Computed values

Q: What does MS0 give for W5Ge4Si6 (I4mm)?
A: The D(E) averaged from about 0.4 eV below to about 0.4 eV above EF is 0.176 states/eV per atom.

Task: estimate the HSE result for VPd9Zn2 (P4/mmm).
Answer: D(E) averaged from about 0.4 eV below to about 0.4 eV above EF 0.596 states/eV per atom

Task: estimate the GGA-PBEsol result for Ag3AuIn8 (P422) (remark: doubtful).
Answer: D(E) averaged from about 0.4 eV below to about 0.4 eV above EF 0.350 states/eV per atom

Q: What does r²SCAN give for a neutral V_Zn center (next to 3 Al and 9 Zn) in Zn4Al3 (P6_3/m) (28-atom cell)?
A: The D(E) averaged from about 0.4 eV below to about 0.4 eV above EF is 0.336 states/eV per atom.

Q: What does HSE give for a neutral Au vacancy in Pd2Au2AgCu2 (C2/m) (28-atom cell)?
A: The D(E) averaged from about 0.4 eV below to about 0.4 eV above EF is 0.221 states/eV per atom.

Q: What does TASK give for a neutral V_As center (next to 3 Al, 1 As and 1 In) in ordered In0.5Al0.5As (Amm2) (48-atom cell)?
A: The D(E) averaged from about 0.4 eV below to about 0.4 eV above EF is 0.241 states/eV per atom.

Task: estimate the rev-vdW-DF2 result for Y3Ag2Ga (P4/mmm).
Answer: D(E) averaged from about 0.4 eV below to about 0.4 eV above EF 0.798 states/eV per atom

Q: What does HSE give for a Ba_Sr center in SrMgInAl2 (Imm2) (1 in 9)?
A: The D(E) averaged from about 0.4 eV below to about 0.4 eV above EF is 0.246 states/eV per atom.